VSn2NbTe8 in #10 was studied in PBE, where its magnetic moment equals 0.16 Bohr magnetons per atom.
Within PET-OMat-S+D3(BJ) (machine-learned potential), ZrHf3O8 in #21 (+1% (010) biaxial strain) is found to have a cell volume per atom of 14.2 Å3/atom.
Within r2SCAN, Pd4AuAgSn4 in #6 is found to have a density of states within about 0.2 eV of the Fermi energy of 0.305 states/eV per atom.
Within PBE+U, rutile MnF2 in #136 (+3.6% (001) biaxial strain) (remark: not the ground state) is found to have a magnetic moment of 1.67 Bohr magnetons per atom.
Within LDA, Ga2PN in #46 (ordered C2 structure) is found to have a ΔE relative to the P-4m2 configuration of 18.32 meV/atom.
rock-salt KCl was studied in PBEsol, where its static dielectric constant equals 5.2. In experiments on KCl (Fm-3m), the static permittivity is 4.85 (291 K, at 63 MHz, powder value converted to compact solid, high-frequency powder measurement).
MnCo2NiAl4 in #47 (ordered Pmmm structure) was studied in PBEsol, where its a equals 2.821 angstrom, its b-axis lattice constant equals 5.672 angstrom, its c equals 5.785 angstrom, its crystal density equals 6.090 g/cc and its mean nearest-neighbor separation equals 2.457 angstrom.
ZnSiPSb in R3m was studied in PBEsol+D3(BJ) (remark: doubtful: it includes the strain energy of another functional's geometry), where its E_form equals 0.20 eV atom⁻¹.